Calculated properties

| Crystal | Symmetry | Functional | Remark | Enthalpy of mixing ΔH_mix from the P4/mmm end members Mg4Ag3Ga and Mg4Ag3Al [meV per atom] |
|---|---|---|---|---|
| tetragonal Mg8Ag6AlGa | I4/mmm, No. 139 | HSE06 hybrid DFT | doubtful: the cell and its end members may not have kept one structure | 1.615 |